Relaxed structures from a DFT study of Zn on Ga's site next to Zn on Ga's site in GaN (P63mc)

They can include metastable forms and reference structures, such as a clean host or a free molecule. Learned potentials proposed many of the starting structures, and made any amorphous part.

A periodic cell (Ga148N150Zn2, charge -2), relaxed in DD-r2SCAN (18.4% exact exchange):
300
Lattice="15.8551 0 0 -7.9275 13.7309 0 0 0 15.4707" pbc="T T T"
Zn 0.006 1.827 0.023
Ga 3.16 1.821 0.008
Ga 6.339 1.828 0.004
Ga 9.512 1.83 0.002
Ga 4.746 4.571 0.002
Ga 7.925 4.576 0.002
Ga 11.105 4.573 0.001
Ga -3.171 7.324 0.002
Ga 3.171 7.323 0.002
Ga 6.341 7.324 0.002
Ga 9.512 7.325 0.002
Ga -4.756 10.073 0.004
Ga -1.588 10.07 0
Ga 1.586 10.069 -0.001
Ga 4.757 10.069 0.002
Ga 7.927 10.081 0.002
Ga -6.339 12.83 0.008
Ga -0.001 12.817 0
N 6.36 1.83 1.947
N 9.51 1.831 1.947
N 12.662 1.83 1.945
N 3.24 1.868 1.916
N -1.596 4.596 1.945
N 1.586 4.584 1.944
N 4.763 4.592 1.946
N 7.928 4.578 1.947
N 11.095 4.579 1.946
N -3.173 7.325 1.947
N 0 7.327 1.945
N 3.171 7.327 1.947
N 6.341 7.323 1.946
N 9.512 7.322 1.947
N -4.747 10.054 1.947
N -1.584 10.069 1.946
N 1.585 10.069 1.945
N 4.753 10.067 1.947
N 7.918 10.056 1.946
N -6.34 12.737 1.916
N -3.167 12.813 1.942
N 0.001 12.814 1.946
N 3.168 12.813 1.945
N 6.336 12.811 1.944
N -0.06 1.865 1.999
Zn 1.575 0.921 2.569
Ga 4.743 0.926 2.567
Ga 7.928 0.916 2.578
Ga 11.1 0.917 2.575
Ga 14.289 0.932 2.568
Ga -0.005 3.636 2.568
Ga 3.166 3.645 2.564
Ga 6.336 3.659 2.572
Ga 9.514 3.661 2.575
Ga 12.693 3.656 2.568
Ga -1.587 6.406 2.575
Ga 1.584 6.398 2.573
Ga 4.755 6.408 2.577
Ga 7.926 6.408 2.576
Ga 11.099 6.407 2.575
Ga -3.171 9.153 2.578
Ga 0 9.153 2.576
Ga 3.171 9.154 2.578
Ga 6.341 9.154 2.577
Ga 9.512 9.16 2.572
Ga -4.773 11.907 2.567
Ga -1.592 11.904 2.574
Ga 1.586 11.901 2.576
Ga 4.764 11.905 2.573
Ga 7.94 11.912 2.564
N 4.762 0.916 4.523
N 7.929 0.915 4.526
N 11.092 0.915 4.525
N 14.255 0.91 4.536
N -0.003 3.677 4.536
N 3.173 3.666 4.522
N 6.343 3.663 4.522
N 9.511 3.662 4.524
N 12.681 3.663 4.522
N -1.588 6.413 4.525
N 1.586 6.412 4.524
N 4.757 6.411 4.525
N 7.927 6.408 4.524
N 11.097 6.409 4.524
N -3.17 9.153 4.526
N 0 9.155 4.524
N 3.169 9.155 4.525
N 6.34 9.152 4.525
N 9.512 9.152 4.522
N -4.754 11.895 4.523
N -1.585 11.9 4.523
N 1.584 11.899 4.524
N 4.753 11.897 4.523
N 7.925 11.896 4.522
N 1.591 0.912 4.611
Ga 0.009 1.825 5.13
Ga 3.158 1.824 5.148
Ga 1.584 4.572 5.149
Ga 4.751 4.574 5.15
Ga 7.927 10.076 5.15
Ga -6.343 12.83 5.148
Ga -3.178 12.819 5.147
Ga 6.345 12.819 5.149
Ga 6.337 1.829 5.151
Ga 9.512 1.83 5.155
Ga 12.686 1.828 5.151
Ga -1.583 4.576 5.151
Ga 7.925 4.576 5.154
Ga 11.101 4.576 5.152
Ga -3.171 7.324 5.155
Ga 0 7.321 5.153
Ga 3.169 7.322 5.154
Ga 6.341 7.324 5.156
Ga 9.513 7.325 5.153
Ga -4.758 10.074 5.151
Ga -1.587 10.071 5.154
Ga 1.585 10.07 5.155
Ga 4.756 10.071 5.154
Ga -0.002 12.816 5.154
Ga 3.172 12.816 5.153
N -0.01 1.836 7.102
N 3.182 1.837 7.11
N 6.345 1.832 7.1
N 9.511 1.832 7.102
N 12.677 1.833 7.101
N -1.591 4.582 7.101
N 1.587 4.58 7.101
N 4.759 4.581 7.099
N 7.927 4.578 7.101
N 11.095 4.579 7.099
N -3.173 7.324 7.102
N -0.001 7.325 7.1
N 3.171 7.325 7.101
N 6.342 7.323 7.102
N 9.512 7.322 7.101
N -4.756 10.066 7.1
N -1.585 10.069 7.102
N 1.585 10.07 7.102
N 4.755 10.068 7.101
N 7.926 10.065 7.099
N -6.342 12.803 7.11
N -3.17 12.815 7.099
N 0 12.815 7.102
N 3.169 12.815 7.1
N 6.34 12.812 7.101
Ga 1.582 0.917 7.709
Ga 4.755 0.917 7.732
Ga 7.926 0.916 7.733
Ga 11.098 0.916 7.733
Ga 14.271 0.918 7.727
Ga -0.002 3.659 7.727
Ga 3.171 3.661 7.731
Ga 6.34 3.661 7.732
Ga 9.513 3.662 7.734
Ga 12.684 3.662 7.731
Ga -1.586 6.407 7.733
Ga 1.585 6.406 7.732
Ga 4.756 6.407 7.733
Ga 7.927 6.408 7.734
Ga 11.098 6.407 7.734
Ga -3.173 9.154 7.733
Ga -0.001 9.153 7.735
Ga 3.171 9.154 7.735
Ga 6.342 9.155 7.733
Ga 9.512 9.155 7.732
Ga -4.759 11.9 7.732
Ga -1.588 11.902 7.733
Ga 1.585 11.901 7.735
Ga 4.758 11.902 7.732
Ga 7.928 11.9 7.731
N 1.585 0.915 9.663
N 4.76 0.914 9.676
N 7.928 0.915 9.679
N 11.096 0.914 9.677
N 14.266 0.915 9.672
N -0.001 3.664 9.672
N 3.173 3.666 9.674
N 6.342 3.662 9.677
N 9.512 3.662 9.679
N 12.681 3.663 9.673
N -1.586 6.411 9.677
N 1.585 6.412 9.676
N 4.756 6.409 9.678
N 7.927 6.408 9.68
N 11.097 6.408 9.679
N -3.171 9.153 9.679
N 0 9.154 9.68
N 3.17 9.154 9.68
N 6.341 9.153 9.678
N 9.512 9.153 9.677
N -4.753 11.897 9.676
N -1.584 11.899 9.678
N 1.585 11.9 9.68
N 4.753 11.899 9.676
N 7.925 11.896 9.674
Ga 0.002 1.83 10.312
Ga 3.167 1.83 10.305
Ga 6.34 1.83 10.314
Ga 9.514 1.83 10.315
Ga 12.686 1.831 10.311
Ga -1.585 4.575 10.311
Ga 1.584 4.576 10.31
Ga 4.754 4.576 10.314
Ga 7.926 4.576 10.315
Ga 11.1 4.576 10.316
Ga -3.17 7.323 10.315
Ga 0 7.321 10.316
Ga 3.169 7.322 10.315
Ga 6.341 7.324 10.315
Ga 9.513 7.324 10.315
Ga -4.757 10.071 10.314
Ga -1.587 10.07 10.315
Ga 1.585 10.069 10.316
Ga 4.756 10.071 10.315
Ga 7.927 10.072 10.314
Ga -6.344 12.819 10.305
Ga -3.173 12.816 10.313
Ga -0.001 12.816 10.315
Ga 3.172 12.817 10.316
Ga 6.342 12.817 10.31
N 0 1.831 12.246
N 3.176 1.834 12.239
N 12.678 1.835 12.245
N -1.592 4.58 12.245
N 1.589 4.581 12.242
N -6.343 12.81 12.239
N 6.34 12.81 12.242
N 6.344 1.832 12.254
N 9.512 1.831 12.257
N 4.759 4.579 12.255
N 7.927 4.577 12.259
N 11.096 4.578 12.258
N -3.172 7.324 12.257
N 0 7.323 12.258
N 3.171 7.324 12.257
N 6.342 7.323 12.258
N 9.512 7.323 12.259
N -4.757 10.066 12.254
N -1.586 10.069 12.258
N 1.585 10.069 12.259
N 4.755 10.069 12.257
N 7.927 10.066 12.255
N -3.17 12.815 12.253
N 0 12.815 12.258
N 3.171 12.816 12.258
Ga 1.587 0.914 12.91
Ga 4.75 0.918 12.894
Ga 7.926 0.917 12.895
Ga 11.104 0.919 12.897
Ga 14.271 0.915 12.906
Ga 0 3.66 12.906
Ga 3.165 3.658 12.891
Ga 6.339 3.66 12.895
Ga 9.514 3.661 12.895
Ga 12.689 3.658 12.895
Ga -1.586 6.401 12.897
Ga 1.585 6.4 12.898
Ga 4.755 6.406 12.895
Ga 7.927 6.408 12.894
Ga 11.099 6.407 12.895
Ga -3.173 9.154 12.895
Ga -0.001 9.151 12.895
Ga 3.172 9.153 12.895
Ga 6.343 9.156 12.895
Ga 9.512 9.157 12.895
Ga -4.762 11.904 12.894
Ga -1.589 11.902 12.895
Ga 1.587 11.902 12.895
Ga 4.763 11.904 12.898
Ga 7.928 11.907 12.891
N 1.653 0.876 14.803
N 4.777 0.913 14.826
N 7.928 0.916 14.836
N 11.082 0.917 14.836
N 14.201 0.876 14.801
N 0 3.74 14.801
N 3.173 3.668 14.824
N 6.343 3.663 14.838
N 9.511 3.664 14.838
N 12.681 3.663 14.836
N -1.595 6.421 14.836
N 1.594 6.422 14.837
N 4.759 6.409 14.837
N 7.927 6.408 14.838
N 11.095 6.408 14.838
N -3.171 9.153 14.836
N 0 9.155 14.838
N 3.171 9.154 14.838
N 6.342 9.151 14.837
N 9.512 9.152 14.838
N -4.745 11.883 14.826
N -1.583 11.898 14.837
N 1.584 11.899 14.838
N 4.748 11.886 14.837
N 7.923 11.895 14.824
Ga 12.699 1.819 15.468
Ga -1.568 4.569 15.468
Ga 1.571 4.566 15.466
Ga 0 7.317 15.468
Ga -3.179 12.82 15.467
Ga 3.176 12.818 15.468
Ga 6.344 12.833 15.466

A periodic cell (Ga148N150Zn2, net moment 2 μB), relaxed in r2SCAN:
300
Lattice="15.919 0 0 -7.9595 13.7863 0 0 0 15.5531" pbc="T T T"
Ga -0.001 1.839 0.001
Ga 3.183 1.838 0.001
Ga 6.367 1.838 0.001
Ga 9.551 1.838 0.001
Ga 12.735 1.838 0.001
Ga -1.593 4.596 0
Ga 1.591 4.596 0
Ga 4.774 4.595 0.003
Ga 7.959 4.594 0.005
Ga 11.144 4.595 0.003
Ga -3.183 7.352 0.002
Ga -0.001 7.353 0
Ga 3.182 7.352 0.002
Ga -4.776 10.111 0.002
Ga -1.593 10.109 0
Ga 1.592 10.109 0
Ga 4.775 10.111 0.002
Ga 7.959 10.113 0.004
Ga -6.368 12.868 0
Ga -3.184 12.867 0.001
Ga -0.001 12.867 0.002
Ga 3.183 12.867 0.001
Ga 6.367 12.868 0
N -0.001 1.839 1.954
N 3.183 1.838 1.954
N 6.367 1.836 1.953
N 9.551 1.836 1.953
N 12.735 1.838 1.954
N -1.592 4.596 1.954
N 1.591 4.596 1.954
N 4.774 4.593 1.955
N 7.959 4.591 1.958
N 11.144 4.593 1.955
N -3.182 7.354 1.955
N -0.001 7.353 1.953
N 3.18 7.354 1.955
N 6.365 7.354 1.953
N 9.553 7.354 1.953
N -4.773 10.113 1.955
N -1.591 10.111 1.953
N 1.59 10.111 1.953
N 4.772 10.113 1.955
N 7.959 10.114 1.957
N -6.368 12.869 1.953
N -3.184 12.868 1.954
N -0.001 12.867 1.954
N 3.182 12.868 1.954
N 6.366 12.869 1.953
Ga 1.591 0.92 2.593
Ga 4.775 0.919 2.593
Ga 7.959 0.919 2.592
Ga 11.143 0.919 2.593
Ga 14.326 0.92 2.593
Ga -0.001 3.677 2.593
Ga 3.182 3.677 2.592
Ga 6.366 3.675 2.591
Ga 9.552 3.675 2.591
Ga 12.735 3.677 2.592
Ga -1.592 6.434 2.593
Ga 1.591 6.434 2.593
Ga 4.775 6.435 2.588
Ga 7.959 6.435 2.585
Ga 11.143 6.435 2.588
Ga -3.183 9.192 2.592
Ga -0.001 9.191 2.592
Ga 3.182 9.192 2.592
Ga 6.366 9.192 2.587
Ga 9.552 9.192 2.587
Ga -4.776 11.949 2.592
Ga -1.593 11.948 2.593
Ga 1.591 11.948 2.593
Ga 4.775 11.949 2.592
Ga 7.959 11.951 2.592
N 1.591 0.92 4.546
N 4.775 0.919 4.546
N 7.959 0.918 4.546
N 11.143 0.919 4.546
N 14.326 0.92 4.546
N -0.001 3.677 4.547
N 3.182 3.676 4.545
N 6.365 3.673 4.542
N 9.552 3.673 4.542
N 12.736 3.676 4.545
N -1.591 6.433 4.546
N 1.59 6.433 4.546
N 4.774 6.433 4.542
N 7.959 6.433 4.539
N 11.144 6.433 4.542
N -3.183 9.192 4.543
N -0.001 9.191 4.546
N 3.182 9.192 4.543
N 6.365 9.193 4.539
N 9.552 9.193 4.539
N -1.592 11.948 4.546
N 1.591 11.948 4.546
N -4.776 11.95 4.545
N 4.775 11.95 4.545
N 7.959 11.952 4.543
Ga -0.001 1.839 5.185
Ga 3.183 1.839 5.184
Ga 6.367 1.838 5.184
Ga 9.551 1.838 5.184
Ga 12.734 1.839 5.184
Ga -1.593 4.596 5.185
Ga 1.591 4.596 5.185
Ga 4.776 4.595 5.18
Ga 7.959 4.593 5.173
Ga 11.142 4.595 5.18
Ga -3.185 7.354 5.181
Ga -0.001 7.353 5.185
Ga 3.183 7.354 5.181
Ga 6.367 7.355 5.176
Ga 9.551 7.355 5.176
Ga -4.776 10.11 5.18
Ga -1.593 10.109 5.185
Ga 1.591 10.109 5.185
Ga 4.775 10.11 5.18
Ga 7.959 10.111 5.176
Ga -6.368 12.867 5.184
Ga -3.185 12.867 5.184
Ga -0.001 12.867 5.184
Ga 3.183 12.867 5.184
Ga 6.367 12.867 5.184
N -0.001 1.839 7.139
N 3.183 1.839 7.138
N 6.367 1.837 7.138
N 9.551 1.837 7.138
N 12.734 1.839 7.138
N -1.593 4.596 7.139
N 1.592 4.596 7.139
N 4.777 4.592 7.13
N 7.959 4.586 7.12
N 11.141 4.592 7.13
N -3.183 7.355 7.131
N -0.001 7.353 7.139
N 3.182 7.355 7.131
N 6.365 7.357 7.125
N 9.553 7.357 7.125
N -4.772 10.113 7.13
N -1.592 10.11 7.138
N 1.591 10.11 7.138
N 4.771 10.113 7.13
N 7.959 10.116 7.121
N -6.368 12.869 7.138
N -3.184 12.868 7.138
N -0.001 12.867 7.139
N 3.182 12.868 7.138
N 6.366 12.869 7.138
Ga 1.591 0.92 7.776
Ga 4.775 0.92 7.776
Ga 7.959 0.919 7.777
Ga 11.143 0.92 7.776
Ga 14.326 0.92 7.776
Ga -0.001 3.678 7.776
Ga 3.186 3.679 7.776
Ga 6.369 3.679 7.773
Ga 9.549 3.679 7.773
Ga 12.732 3.679 7.776
Ga -1.596 6.436 7.776
Ga 1.594 6.436 7.776
Ga 4.778 6.434 7.776
Ga 7.959 6.432 7.763
Ga 11.139 6.434 7.776
Ga -3.187 9.191 7.775
Ga -0.001 9.191 7.777
Ga 3.186 9.191 7.775
Ga 6.369 9.197 7.779
Ga 9.548 9.197 7.779
Ga -4.777 11.947 7.777
Ga -1.593 11.948 7.777
Ga 1.592 11.948 7.777
Ga 4.775 11.947 7.777
Ga 7.959 11.946 7.776
N 1.592 0.922 9.73
N 4.776 0.919 9.73
N 7.959 0.915 9.731
N 11.142 0.919 9.73
N 14.326 0.922 9.73
N -0.001 3.678 9.731
N 3.181 3.67 9.73
N 6.365 3.668 9.728
N 9.553 3.668 9.728
N 12.736 3.67 9.73
N -1.591 6.435 9.73
N 1.59 6.435 9.73
N 4.737 6.403 9.703
N 7.959 6.378 9.674
N 11.18 6.403 9.703
N -3.186 9.192 9.729
N -0.001 9.192 9.731
N 3.185 9.192 9.729
N 6.37 9.252 9.703
N 9.548 9.252 9.703
N -1.592 11.947 9.73
N 1.591 11.947 9.73
N -4.771 11.957 9.73
N 4.769 11.957 9.73
N 7.959 11.967 9.729
Ga -0.001 1.839 10.37
Ga 3.185 1.836 10.372
Ga 6.369 1.834 10.372
Ga 9.549 1.834 10.372
Ga 12.733 1.836 10.372
Ga -1.595 4.596 10.369
Ga 1.593 4.596 10.369
Ga 4.779 4.598 10.37
Ga 7.959 4.594 10.375
Ga 11.139 4.598 10.37
Ga -3.197 7.354 10.372
Ga -0.001 7.357 10.372
Ga 3.195 7.354 10.372
Zn 6.376 7.366 10.394
Zn 9.542 7.366 10.394
Ga -4.784 10.107 10.37
Ga -1.595 10.108 10.37
Ga 1.594 10.108 10.37
Ga 4.783 10.107 10.37
Ga 7.959 10.107 10.368
Ga -6.365 12.867 10.37
Ga -3.18 12.866 10.372
Ga -0.001 12.864 10.371
Ga 3.179 12.866 10.372
Ga 6.363 12.867 10.37
N -0.001 1.839 12.322
N 3.184 1.838 12.323
N 6.367 1.838 12.323
N 9.55 1.838 12.323
N 12.734 1.838 12.323
N -1.593 4.596 12.322
N 1.591 4.596 12.322
N 4.775 4.595 12.323
N 7.959 4.595 12.324
N 11.143 4.595 12.323
N -3.186 7.352 12.323
N -0.001 7.353 12.323
N 3.184 7.352 12.323
N -4.777 10.112 12.323
N -1.593 10.11 12.323
N 1.592 10.11 12.323
N 4.776 10.112 12.323
N 7.959 10.114 12.324
N -6.367 12.869 12.323
N -3.183 12.868 12.324
N -0.001 12.867 12.323
N 3.182 12.868 12.324
N 6.366 12.869 12.323
N 6.368 7.353 12.385
N 9.55 7.353 12.385
Ga 1.591 0.92 12.963
Ga 4.775 0.92 12.964
Ga 7.959 0.919 12.964
Ga 11.143 0.92 12.964
Ga 14.327 0.92 12.963
Ga -0.001 3.678 12.962
Ga 3.185 3.679 12.962
Ga 6.367 3.681 12.963
Ga 9.551 3.681 12.963
Ga 12.733 3.679 12.962
Ga -1.595 6.435 12.961
Ga 1.594 6.435 12.961
Ga 4.787 6.439 12.966
Ga 7.959 6.446 12.973
Ga 11.131 6.439 12.966
Ga -3.189 9.19 12.962
Ga -0.001 9.191 12.962
Ga 3.187 9.19 12.962
Ga 6.371 9.183 12.966
Ga 9.547 9.183 12.966
Ga -4.778 11.947 12.962
Ga -1.593 11.947 12.963
Ga 1.592 11.947 12.963
Ga 4.776 11.947 12.962
Ga 7.959 11.947 12.962
N 1.591 0.92 14.915
N 4.775 0.919 14.915
N 7.959 0.918 14.915
N 11.143 0.919 14.915
N 14.327 0.92 14.915
N -0.001 3.677 14.914
N 3.182 3.675 14.915
N 6.366 3.675 14.916
N 9.552 3.675 14.916
N 12.736 3.675 14.915
N -1.591 6.434 14.914
N 1.59 6.434 14.914
N 4.767 6.43 14.925
N 7.959 6.426 14.936
N 11.151 6.43 14.925
N -3.184 9.191 14.915
N -0.001 9.191 14.915
N 3.183 9.191 14.915
N 6.367 9.199 14.926
N 9.551 9.199 14.926
N -1.592 11.948 14.915
N 1.591 11.948 14.915
N -4.775 11.951 14.915
N 4.774 11.951 14.915
N 7.959 11.953 14.915
Ga 6.366 7.353 15.548
Ga 9.552 7.353 15.548

A periodic cell (Ga148N150Zn2, charge -1, net moment 1 μB), relaxed in r2SCAN:
300
Lattice="15.919 0 0 -7.9595 13.7863 0 0 0 15.5531" pbc="T T T"
Ga -0.001 1.84 0
Ga 3.183 1.839 0
Ga 6.367 1.838 -0.001
Ga 9.551 1.838 -0.001
Ga 12.735 1.839 0
Ga -1.593 4.597 -0.001
Ga 1.592 4.597 -0.001
Ga 4.775 4.596 0
Ga 7.959 4.595 0.003
Ga 11.143 4.596 0
Ga -3.185 7.353 0
Ga -0.001 7.353 -0.001
Ga 3.184 7.353 0
Ga -4.779 10.112 0
Ga -1.594 10.109 -0.001
Ga 1.593 10.109 -0.001
Ga 4.777 10.112 0
Ga 7.959 10.115 0.002
Ga -6.369 12.869 -0.002
Ga -3.185 12.867 0
Ga -0.001 12.866 0
Ga 3.184 12.867 0
Ga 6.367 12.869 -0.002
N -0.001 1.84 1.954
N 3.183 1.838 1.954
N 6.367 1.835 1.952
N 9.551 1.835 1.952
N 12.734 1.838 1.954
N -1.592 4.596 1.953
N 1.591 4.596 1.953
N 4.774 4.593 1.955
N 7.959 4.591 1.957
N 11.143 4.593 1.955
N -3.182 7.354 1.955
N -0.001 7.353 1.953
N 3.181 7.354 1.955
N 6.365 7.354 1.951
N 9.553 7.354 1.951
N -4.773 10.113 1.954
N -1.592 10.11 1.953
N 1.59 10.11 1.953
N 4.772 10.113 1.954
N 7.959 10.115 1.957
N -6.368 12.87 1.953
N -3.184 12.868 1.954
N -0.001 12.866 1.954
N 3.182 12.868 1.954
N 6.366 12.87 1.953
Ga 1.591 0.92 2.593
Ga 4.775 0.919 2.592
Ga 7.959 0.918 2.592
Ga 11.143 0.919 2.592
Ga 14.326 0.92 2.593
Ga -0.001 3.678 2.593
Ga 3.183 3.677 2.592
Ga 6.366 3.674 2.59
Ga 9.551 3.674 2.59
Ga 12.734 3.677 2.592
Ga -1.593 6.435 2.593
Ga 1.591 6.435 2.593
Ga 4.777 6.435 2.589
Ga 7.959 6.435 2.584
Ga 11.141 6.435 2.589
Ga -3.185 9.192 2.592
Ga -0.001 9.191 2.593
Ga 3.183 9.192 2.592
Ga 6.367 9.191 2.588
Ga 9.551 9.191 2.588
Ga -4.777 11.949 2.592
Ga -1.593 11.947 2.593
Ga 1.592 11.947 2.593
Ga 4.775 11.949 2.592
Ga 7.959 11.95 2.592
N 1.591 0.921 4.546
N 4.775 0.918 4.545
N 7.959 0.917 4.545
N 11.143 0.918 4.545
N 14.327 0.921 4.546
N -0.001 3.678 4.547
N 3.182 3.676 4.545
N 6.365 3.672 4.54
N 9.553 3.672 4.54
N 12.736 3.676 4.545
N -1.592 6.434 4.546
N 1.591 6.434 4.546
N 4.775 6.433 4.541
N 7.959 6.433 4.537
N 11.143 6.433 4.541
N -3.184 9.192 4.543
N -0.001 9.191 4.546
N 3.182 9.192 4.543
N 6.366 9.193 4.538
N 9.552 9.193 4.538
N -1.593 11.947 4.546
N 1.591 11.947 4.546
N -4.777 11.95 4.544
N 4.775 11.95 4.544
N 7.959 11.953 4.542
Ga -0.001 1.839 5.186
Ga 3.183 1.839 5.186
Ga 6.367 1.838 5.185
Ga 9.551 1.838 5.185
Ga 12.734 1.839 5.186
Ga -1.594 4.596 5.187
Ga 1.592 4.596 5.187
Ga 4.777 4.595 5.182
Ga 7.959 4.593 5.174
Ga 11.141 4.595 5.182
Ga -3.187 7.353 5.184
Ga -0.001 7.352 5.187
Ga 3.186 7.353 5.184
Ga 6.369 7.355 5.181
Ga 9.549 7.355 5.181
Ga -4.778 10.11 5.184
Ga -1.594 10.109 5.187
Ga 1.593 10.109 5.187
Ga 4.777 10.11 5.184
Ga 7.959 10.111 5.181
Ga -6.369 12.867 5.187
Ga -3.186 12.866 5.186
Ga -0.001 12.866 5.186
Ga 3.184 12.866 5.186
Ga 6.368 12.867 5.187
N -0.001 1.841 7.139
N 3.184 1.839 7.138
N 6.367 1.833 7.137
N 9.55 1.833 7.137
N 12.734 1.839 7.138
N -1.594 4.596 7.139
N 1.593 4.596 7.139
N 4.778 4.591 7.129
N 7.959 4.582 7.116
N 11.14 4.591 7.129
N -3.185 7.354 7.132
N -0.001 7.352 7.14
N 3.184 7.354 7.132
N 6.367 7.357 7.126
N 9.551 7.357 7.126
N -4.773 10.113 7.129
N -1.593 10.108 7.139
N 1.591 10.108 7.139
N 4.772 10.113 7.129
N 7.959 10.117 7.12
N -6.367 12.87 7.137
N -3.184 12.867 7.138
N -0.001 12.864 7.138
N 3.182 12.867 7.138
N 6.366 12.87 7.137
Ga 1.592 0.92 7.779
Ga 4.775 0.918 7.778
Ga 7.959 0.917 7.778
Ga 11.142 0.918 7.778
Ga 14.326 0.92 7.779
Ga -0.001 3.679 7.779
Ga 3.189 3.678 7.779
Ga 6.37 3.676 7.775
Ga 9.547 3.676 7.775
Ga 12.729 3.678 7.779
Ga -1.598 6.436 7.779
Ga 1.597 6.436 7.779
Ga 4.784 6.433 7.781
Ga 7.959 6.427 7.768
Ga 11.134 6.433 7.781
Ga -3.191 9.19 7.778
Ga -0.001 9.19 7.779
Ga 3.19 9.19 7.778
Ga 6.372 9.197 7.79
Ga 9.545 9.197 7.79
Ga -4.778 11.946 7.78
Ga -1.594 11.946 7.778
Ga 1.593 11.946 7.778
Ga 4.776 11.946 7.78
Ga 7.959 11.945 7.782
N 1.592 0.928 9.731
N 4.776 0.918 9.731
N 7.959 0.911 9.731
N 11.142 0.918 9.731
N 14.325 0.928 9.731
N -0.001 3.682 9.732
N 3.181 3.67 9.731
N 6.364 3.66 9.728
N 9.554 3.66 9.728
N 12.736 3.67 9.731
N -1.593 6.437 9.732
N 1.592 6.437 9.732
N 4.744 6.399 9.705
N 7.959 6.361 9.676
N 11.173 6.399 9.705
N -3.189 9.193 9.731
N -0.001 9.192 9.732
N 3.188 9.193 9.731
N 6.372 9.261 9.706
N 9.545 9.261 9.706
N -1.592 11.946 9.731
N 1.591 11.946 9.731
N -4.769 11.963 9.731
N 4.768 11.963 9.731
N 7.959 11.98 9.731
Ga -0.001 1.842 10.368
Ga 3.185 1.839 10.37
Ga 6.368 1.833 10.37
Ga 9.55 1.833 10.37
Ga 12.733 1.839 10.37
Ga -1.597 4.598 10.368
Ga 1.596 4.598 10.368
Ga 4.782 4.6 10.367
Ga 7.959 4.59 10.368
Ga 11.136 4.6 10.367
Ga -3.207 7.354 10.369
Ga -0.001 7.356 10.372
Ga 3.206 7.354 10.369
Zn 6.383 7.382 10.391
Zn 9.535 7.382 10.391
Ga -4.795 10.113 10.366
Ga -1.599 10.107 10.37
Ga 1.597 10.107 10.37
Ga 4.794 10.113 10.366
Ga 7.959 10.12 10.362
Ga -6.367 12.873 10.367
Ga -3.183 12.868 10.371
Ga -0.001 12.862 10.37
Ga 3.182 12.868 10.371
Ga 6.366 12.873 10.367
N -0.001 1.842 12.323
N 3.184 1.839 12.324
N 6.367 1.836 12.324
N 9.55 1.836 12.324
N 12.734 1.839 12.324
N -1.593 4.597 12.322
N 1.592 4.597 12.322
N 4.776 4.594 12.323
N 7.959 4.592 12.324
N 11.142 4.594 12.323
N -3.187 7.352 12.323
N -0.001 7.353 12.324
N 3.186 7.352 12.323
N -4.778 10.114 12.324
N -1.594 10.109 12.324
N 1.592 10.109 12.324
N 4.776 10.114 12.324
N 7.959 10.12 12.325
N -6.367 12.873 12.324
N -3.183 12.868 12.325
N -0.001 12.865 12.324
N 3.182 12.868 12.325
N 6.366 12.873 12.324
N 6.37 7.356 12.393
N 9.548 7.356 12.393
Ga 1.592 0.921 12.961
Ga 4.775 0.92 12.962
Ga 7.959 0.918 12.961
Ga 11.142 0.92 12.962
Ga 14.326 0.921 12.961
Ga -0.001 3.68 12.96
Ga 3.187 3.68 12.959
Ga 6.37 3.68 12.959
Ga 9.548 3.68 12.959
Ga 12.73 3.68 12.959
Ga -1.598 6.436 12.959
Ga 1.596 6.436 12.959
Ga 4.793 6.439 12.962
Ga 7.959 6.443 12.966
Ga 11.125 6.439 12.962
Ga -3.193 9.19 12.958
Ga -0.001 9.191 12.96
Ga 3.192 9.19 12.958
Ga 6.374 9.182 12.961
Ga 9.543 9.182 12.961
Ga -4.779 11.947 12.959
Ga -1.594 11.946 12.961
Ga 1.592 11.946 12.961
Ga 4.777 11.947 12.959
Ga 7.959 11.947 12.958
N 1.591 0.922 14.915
N 4.775 0.919 14.916
N 7.959 0.917 14.915
N 11.143 0.919 14.916
N 14.327 0.922 14.915
N -0.001 3.678 14.914
N 3.182 3.676 14.915
N 6.366 3.674 14.916
N 9.552 3.674 14.916
N 12.736 3.676 14.915
N -1.591 6.435 14.914
N 1.59 6.435 14.914
N 4.767 6.43 14.926
N 7.959 6.425 14.937
N 11.151 6.43 14.926
N -3.185 9.192 14.915
N -0.001 9.191 14.915
N 3.183 9.192 14.915
N 6.367 9.201 14.927
N 9.55 9.201 14.927
N -1.592 11.948 14.915
N 1.591 11.948 14.915
N -4.776 11.952 14.915
N 4.774 11.952 14.915
N 7.959 11.955 14.915
Ga 6.367 7.354 15.544
Ga 9.55 7.354 15.544
